Computed values

Task: estimate the GFN1-xTB (tight binding) result for wurtzite SiGe (space group P63mc) (-0.8% biaxial strain in the (0001) plane).
Answer: calculated minimum direct energy gap 1.249 eV

Task: estimate the HSE06@PBE result for rock-salt LiCl (space group Fm-3m) (+1.2% biaxial strain in the (001) plane).
Answer: calculated minimum direct energy gap 7.756 eV
Measurements on unstrained LiCl (NaCl structure, Fm-3m) find a band gap of 9.5 eV (approximate value).

Q: What does HSE06@PBE give for BaMg2Sb2 (space group P-3m1) (-1.6% biaxial strain in the (0001) plane)?
A: The calculated minimum direct energy gap is 2.121 eV.

Q: What does LDA give for alpha-GeTe (space group R3m) (-2% biaxial strain in the (0001) plane)?
A: The calculated minimum direct energy gap is 0.751 eV.